AlZn₂Rh₄Hf (space group #123), In_Al, substituted fraction x = 1/4 / DFT-PBEsol / mean density of states in a window of roughly ±0.4 eV centred on EF 0.248 states/eV per atom
(110)-oriented Al₈Cu surface (space group #139), 11.9 Å thin film / DFT-r2SCAN / calculated Eg 0.00 eV
ZrCoSi3 (space group Cmmm) / DFT-PBEsol (remark: without LO-TO splitting) / highest Γ-point phonon frequency 518 cm-1
(110)-oriented Ru₅NbTi₄ surface (space group #123), 8.7 Å thin film / r²SCAN+SOC / work function φ 4.54 eV
InGaPAs (space group P-4m2) / DFT-HSE06 / calculated largest spacing between adjacent energy levels near the Fermi level 1.227 eV / calculated occupied-unoccupied gap 1.227 eV
NiPdGe (space group #157), Ga_Ge (next to 6 Ni and 3 Pd), substituted fraction x = 1/9 / MS1 (remark: doubtful: it includes the strain energy of another functional's geometry) / energy of substitution 0.30 eV
CeIrSb (space group Pnma) / r²SCAN+SOC (remark: doubtful: it includes the strain energy of another functional's geometry) / ΔHf -0.96 eV/atom
α-copper indium diselenide, Ag_Cu, substituted fraction x = 1/10 / DFT (LDA) / calculated occupied-unoccupied gap 0.000 eV
CoIr₂Sc₃ (space group #164), neutral V_Ir (site 2 of 3), supercell size: 36 atoms, reference: pure elements / SevenNet-0 (machine-learned potential) / E_f 2.06 eV
TaVCSe₂ (space group #156), ultrathin sheet, thickness of 2 layers / HSE06+D3(BJ) / mean density of states in a window of roughly ±0.2 eV centred on EF 0.174 states/eV per atom
Pt3Al (space group I4/mcm), Ag substituting for Al, 1 in 8 / DFT-PBEsol / energy of substitution 3.34 eV
orthorhombic lanthanum tantalate, H_O (site 3 of 4), substituted fraction x = 1/16 / DFT-HSE06 (remark: doubtful: it includes the strain energy of another functional's geometry) / energy of substitution 5.34 eV
AlAgSeSO₈ (space group #8) / DFT (LDA) / CBM effective mass 0.58 mₑ
In₅IrZr (space group #123), Y_Zr, substituted fraction x = 1/4 / DFT-HSE06 / energy of substitution -1.16 eV
Al₂Ni₂Y (space group #139), neutral Al_Ni (4-fold site), 30-atom supercell / DFT-HSE06 / mean density of states in a window of roughly ±0.4 eV centred on EF 0.524 states/eV per atom
(001)-oriented Pt₄CaGe₂ surface (space group #136), 5.9 Å thin film / DFT-PBEsol / calculated Eg 0.00 eV
(100)-oriented Zn₂CdSSe₂ surface (space group #119), 6.0 Å thin film / DFT-HSE06 / calculated direct band gap 2.563 eV
Pd₅Ti₃ (space group #123) / HISS / calculated Eg 0.00 eV
AgAlTe2 (space group I-42d), V substituting for Al, 1 in 8 / DFT-r2SCAN / total spin magnetic moment of the cell 2 Bohr magnetons / maximum spin magnetic moment on a single atom 2.099 Bohr magnetons
(110)-oriented PbRa₂TeO₆ surface (space group #225), 12.3 Å thin film / DFT-HSE06 / surface energy 0.56 J m-2
AsP₃ (space group #146), neutral V_As, 36-atom supercell / DFT-HSE06 / calculated largest spacing between adjacent energy levels near the Fermi level 0.838 eV / calculated occupied-unoccupied gap 0.000 eV
NaAcPo2 (space group R-3m), (10-10) surface, 8.3 Å film / DFT-r2SCAN / calculated direct band gap 1.459 eV
Ga₂In₄PAs₅ (space group #25), Ge_As (site 3 of 5), substituted fraction x = 1/10 / DFT-r2SCAN / energy of substitution 1.37 eV
Al₄Rh₅Zr (space group #123) / r²SCAN+SOC / average volume per atom 14.1 Å³ per atom